{"formula": "Ti2NbN3", "sg": "Immm", "xc": "DFT (PBEsol)", "density of states within about 0.2 eV of the Fermi energy [states/eV per atom]": 0.405}
{"formula": "AgAl", "sg": "P3m1", "xc": "optB86b-vdW", "density of states within about 0.2 eV of the Fermi energy [states/eV per atom]": 0.288}
{"formula": "Ti2RuFeO6", "sg": "R3", "xc": "WC", "density of states within about 0.2 eV of the Fermi energy [states/eV per atom]": 0.534, "spin polarization ratio near the Fermi energy [%]": -97.96, "max. atomic spin moment ms [μ_B]": 3.435}
{"formula": "PtPdNi2Ge4", "sg": "Pm", "case": "-2% strain applied along the [001] axis", "xc": "vdW-DF-C09", "density of states within about 0.2 eV of the Fermi energy [states/eV per atom]": 0.292}
{"formula": "HfMoSi", "sg": "Ima2", "xc": "LAK", "density of states within about 0.2 eV of the Fermi energy [states/eV per atom]": 0.478}
{"formula": "NiAl2", "sg": "I4/mmm", "xc": "r2SCAN+rVV10", "density of states within about 0.2 eV of the Fermi energy [states/eV per atom]": 0.253, "mean carrier speed at the Fermi energy [10⁵ m/s]": 7.952}
{"formula": "PtNiGeSi", "sg": "P21/m", "case": "biaxial ε∥ = -1.5%, (100) plane", "xc": "DFT (PBE)", "density of states within about 0.2 eV of the Fermi energy [states/eV per atom]": 0.330, "strain energy [meV per atom]": 3.900, "mean in-plane normal stress in the tension-positive convention [GPa]": -2.834}
{"formula": "AlMo3", "sg": "R-3m", "xc": "DFT (PBE)", "density of states within about 0.2 eV of the Fermi energy [states/eV per atom]": 0.827, "mean carrier speed at the Fermi energy [10⁵ m/s]": 4.274}
{"formula": "LiRuCd2", "sg": "Fm-3m", "case": "same cell size and shape as LiRuIn2", "xc": "DFT (PBEsol)", "remark": "doubtful", "density of states within about 0.2 eV of the Fermi energy [states/eV per atom]": 0.596}
{"formula": "Zr2TiC3", "sg": "P-3m1", "xc": "DFT (PBE)", "density of states within about 0.2 eV of the Fermi energy [states/eV per atom]": 0.153, "direction-averaged Drude plasma frequency [eV]": 3.312, "ωp (basal plane) [eV]": 3.265, "Drude ħω_p (c-axis component) [eV]": 3.403, "mean ρ0 × λ over crystal directions [10⁻¹⁶ Ω m²]": 27.66, "product of resistivity and electron mean free path in the ab plane [10⁻¹⁶ Ω m²]": 29.04}
{"formula": "PbSiGe2", "sg": "R3m", "xc": "LAK", "density of states within about 0.2 eV of the Fermi energy [states/eV per atom]": 0.106}
{"formula": "beta-PtAl", "xc": "DFT (PBE)", "density of states within about 0.2 eV of the Fermi energy [states/eV per atom]": 0.340}